DFT results

Crystal	Case	Functional	Remark	Result
isolated slab with 6 metal-atom layers built from bulk ferroelectric Pca21 ZrO₂ in the (001) orientation	polarization along the c axis, 1×2 cell, 2 added OH⁻ ions on the positive face and 2 added H⁺ ions on the negative face, 1 Ta_Zr with 1 N_O in the 53 Å² cell, dopants in the outer cation layer of the negative polar surface	LDA on r2SCAN+rVV10 geometries	not checked against measurements	solution energy for uptake of monoclinic TaON and release of monoclinic ZrO₂ -0.356 eV per Ta
free-standing TiO₂(110) thin film (rutile, P42/mnm, 6 cation layers)	2×1 supercell, non-passivated, 1 Ta_Ti and 1 N_O in each 38 Å² cell, dopants placed in the second cation layer	PBEsol on r2SCAN+rVV10 geometries	not checked against measurements	solution energy (taking up monoclinic TaON and giving off rutile TiO2) 0.566 eV per Ta; E_vac offset change vs. undoped film (dopant-side face − far face) 0.11 eV
isolated slab with 6 metal-atom layers built from bulk P21/c Hf₀.₅Zr₀.₅O₂ in the (001) orientation	Hf and Zr in alternate planes, 2×1 cell, bare, doped with 1 Ta for Hf and 1 N for O per 53 Å² cell, dopants in the second cation layer at the face with the lower vacuum level before doping	LDA on r2SCAN+rVV10 geometries	not checked against measurements	solution energy for uptake of monoclinic TaON and release of monoclinic HfO₂ 0.476 eV per Ta; doping-induced shift in the vacuum-level offset (high-E_vac side minus low-E_vac side, as assigned before doping) 0.20 eV